First-principles data

HSE06+D3(BJ) run on ZrPtS3Te (space group P3m1, No. 156), +1% biaxial (0001) strain at constant perpendicular cell length finished: computed band gap = 0.37 eV
rVV10 run on WTiSe3Te (space group P3m1, No. 156) finished: mean atomic volume = 23.2 Å3/atom
HSE06 hybrid DFT run on LiAg2Ge (space group Fm-3m) finished: density of electronic states g(E) within roughly 0.2 eV on either side of the Fermi level = 0.212 states/eV per atom, average Fermi velocity = 12.33 10⁵ m/s
GGA-PBEsol run on Ag2HgSnSeS3 (space group Cm, No. 8) finished: mean atomic volume = 24.7 Å3/atom